Simulation summary

compound, system, functional, remark, average N–Mo ICOHP of added N bonded to 5 Mo [eV], "⟨ICOBI⟩(N–Mo), added N, CN_Mo = 5"
"molybdenum (100) surface, bare before adsorption, with 10.1 × 10¹⁴ N atoms/cm² adsorbed", 0.79 nm² cell, r2SCAN+rVV10, "a rebuilt layer, which a real surface needn't reach; from a provisional projection; r2SCAN+rVV10's magnetism here may be an artefact", -3.31, 0.50